DFT results

Within r²SCAN+rVV10, the reaction Si-O-H* + GaMe3 → Si-O-GaMe2* + CH4 (next cycle's ligand exchange; following O-H* + SiCl4 → O-SiCl3* + HCl and then O-SiCl3* + H2O → O-SiCl2(OH)* + HCl and then O-SiCl2(OH)* + H2O → O-SiCl(OH)2* + HCl and then O-SiCl(OH)2* + H2O → O-Si(OH)3* + HCl; the grafted Si is bonded to one O of the surface) on α-cristobalite SiO2(101) surface with 4.9 single silanol groups/nm² (in-plane supercell area of 1.63 nm²) (remark: this method missed its lab check on barriers) is found to have a transition-state energy above the adsorbed reactants of 0.75 eV, a transition state energy E_TS referenced to the non-interacting reactants of -0.10 eV, a reverse barrier from the adsorbed products of 1.52 eV and a largest energy rise from any state to any later state along the reaction coordinate, including product desorption of 0.75 eV.